DFT-PBE run on CoVSi in F-43m, [001] axis strained uniaxially by +3% finished: lowest optical-branch frequency at the BZ center (negative for an imaginary mode) = 270.6 1/cm
DFT-HSE06 run on Pb3ZrTi2O9 in P4mm finished: computed band gap = 3.09 eV
SevenNet-l3i5 (machine-learned potential) run on SnV3S8, two-dimensional (2D) nanosheet finished: ΔEf = -0.66 eV per atom
LDA+SOC run on PbGe in F-43m, cell parameters taken from SnGe finished: DOS within ~0.2 eV of EF = 0.136 states/eV per atom
DFT-PBEsol run on PtNi6 in C2/m, spins alternating (010) planes finished: calculated density = 11.71 g/cm^3, nearest-neighbor distance averaged over all atoms = 2.442 Å
DFT-PBEsol run on HfTa3Al2C2 in P3m1 finished: DOS within ~0.2 eV of EF = 0.326 states/eV per atom
DFT-r2SCAN run on MoNb2Si6 in C222, -1.5% (001) biaxial strain finished: DOS within ~0.2 eV of EF = 0.333 states/eV per atom, strain energy Es = 8.585 meV/atom, half-trace of the in-plane stress tensor (compression negative) = -6.416 GPa
DFT-PBEsol run on Cd6SeTe5 in Cm finished: calculated density = 5.806 g/cm^3, nearest-neighbor distance averaged over all atoms = 2.739 Å, cell parameter a = 7.868 Å, b-axis length = 13.63 Å, lattice parameter c = 7.869 Å, conventional unit-cell parameter β = 109.4 degrees
SevenNet-l3i5 (machine-learned potential) run on ordered CdS0.5Se0.5 in R3m, +3.6% shear, axes [11-20] and [0001] finished: strain energy Es = 1.507 meV/atom, shear stress component = 0.476 GPa
DFT-r2SCAN run on ordered Ga0.5In0.5P in P3m1 finished: lowest optical-branch frequency at the BZ center (negative for an imaginary mode) = 47.98 1/cm
MACE-MPA-0 (machine-learned potential) run on PbAsO3 in Fm-3m finished: average volume per atom = 13.2 A^3/atom
DFT-PBEsol run on Zn2RuLi in Fm-3m finished: stiffness matrix element C44 = 83.24 GPa, Poisson's ratio from the Hill-averaged bulk and shear moduli = 0.345
RPBE run on TaBe12 in I4/mmm, +4.5% (100) biaxial strain finished: DOS within ~0.4 eV of EF = 0.200 states/eV per atom
PBE+D4 run on ZnCd5S3Se3 in P3m1, +0.5% (0001) biaxial strain finished: average volume per atom = 26.3 A^3/atom
PET-OMat-S (machine-learned potential) run on Fe2BiAlO6 in R3 finished: average volume per atom = 11.4 A^3/atom
DFT-PBEsol run on trigonal magnesium arsenide, -1% (10-10) biaxial strain finished: computed direct gap Eg,dir = 0.905 eV; vs lab value: unstrained Mg3As2 (cubic, Ia-3): band gap = 2.6 eV